Formula; Space group; Theory; Result
Sc6As5Te; C2/m; r²SCAN; "nearest-neighbour bond length d(Sc–As) 2.65 Å; nearest-neighbour bond length d(Sc–Te) 2.90 Å"
MgHg2S3; Cmc21; r2SCAN+rVV10; "nearest-neighbour bond length d(Mg–S) 2.44 Å; nearest-neighbour bond length d(Hg–S) 2.55 Å"
CaNi2O3(O2); Pmmn; r²SCAN; "minimum O–O interatomic distance 1.47 Å; nearest-neighbour bond length d(Ni–O) 1.80 Å; nearest-neighbour bond length d(Ca–O) 2.29 Å"
CuCrS2; R3m; r²SCAN; "nearest-neighbour bond length d(Cu–S) 2.19 Å; nearest-neighbour bond length d(Cr–S) 2.38 Å"
Gd2WO6; P212121; r²SCAN; "nearest-neighbour bond length d(W–O) 1.85 Å; nearest-neighbour bond length d(Gd–O) 2.26 Å"
La3Ir3O11; Pn-3; r²SCAN; "nearest-neighbour bond length d(Ir–O) 1.98 Å; nearest-neighbour bond length d(La–O) 2.33 Å"
TaV2O6; P42/mnm; r²SCAN; "nearest-neighbour bond length d(V–O) 1.94 Å; nearest-neighbour bond length d(Ta–O) 1.98 Å"
Ba2Ru7O18; P-1; r²SCAN; "nearest-neighbour bond length d(Ru–O) 1.86 Å; nearest-neighbour bond length d(Ba–O) 2.72 Å"
triclinic IrTe2; -; r2SCAN+rVV10; nearest-neighbour bond length d(Ir–Te) 2.60 Å
Lu2Ru2O7; Fd-3m; r²SCAN; "nearest-neighbour bond length d(Ru–O) 1.99 Å; nearest-neighbour bond length d(Lu–O) 2.18 Å"
Ba(NH3)2Br2; R-3m; r2SCAN+rVV10; "nearest-neighbour bond length d(N–H) 1.02 Å; nearest-neighbour bond length d(H–Br) 2.73 Å; nearest-neighbour bond length d(Ba–N) 2.94 Å"
Cd2GeSiAs4; I-4; r2SCAN+rVV10; "nearest-neighbour bond length d(Si–As) 2.36 Å; nearest-neighbour bond length d(Ge–As) 2.44 Å; nearest-neighbour bond length d(Cd–As) 2.63 Å"
MnOs2F12; P-1; r2SCAN+U+rVV10; "nearest-neighbour bond length d(Os–F) 1.84 Å; nearest-neighbour bond length d(Mn–F) 2.09 Å"
NiPt5; Cmmm; r²SCAN; "nearest-neighbour bond length d(Ni–Pt) 2.69 Å; minimum Pt–Pt interatomic distance 2.70 Å"
DyCoC; P42/mmc; r²SCAN; "nearest-neighbour bond length d(Co–C) 1.81 Å; nearest-neighbour bond length d(Dy–C) 2.50 Å"
Y2Fe2O7; Fd-3m; r²SCAN; "nearest-neighbour bond length d(Fe–O) 1.93 Å; nearest-neighbour bond length d(Y–O) 2.16 Å"
Pb3Bi2Se2S4; R-3m; r2SCAN+rVV10; "nearest-neighbour bond length d(Bi–Se) 2.85 Å; nearest-neighbour bond length d(Pb–S) 2.95 Å"
ZrFe4P2; P42/mnm; r²SCAN; "nearest-neighbour bond length d(Fe–P) 2.30 Å; nearest-neighbour bond length d(Zr–P) 2.78 Å"
BiCrS3; P21/m; r2SCAN+rVV10; "nearest-neighbour bond length d(Cr–S) 2.43 Å; nearest-neighbour bond length d(Bi–S) 2.61 Å"
GdVO3; Pnma; r2SCAN+U; "nearest-neighbour bond length d(V–O) 1.98 Å; nearest-neighbour bond length d(Gd–O) 2.28 Å"
Nb3TeBr4Cl3; P3m1; r2SCAN+rVV10; "nearest-neighbour bond length d(Nb–Cl) 2.43 Å; nearest-neighbour bond length d(Nb–Br) 2.67 Å; nearest-neighbour bond length d(Nb–Te) 2.69 Å"
YBiCl6; C2; r2SCAN+rVV10; "nearest-neighbour bond length d(Y–Cl) 2.64 Å; nearest-neighbour bond length d(Bi–Cl) 2.72 Å"
TiSnS4; C2/m; r2SCAN+rVV10; "nearest-neighbour bond length d(Ti–S) 2.44 Å; nearest-neighbour bond length d(Sn–S) 2.53 Å"
Li2Pt(IO3)6; P3; r²SCAN; "nearest-neighbour bond length d(I–O) 1.79 Å; nearest-neighbour bond length d(Pt–O) 2.00 Å; nearest-neighbour bond length d(Li–O) 2.11 Å"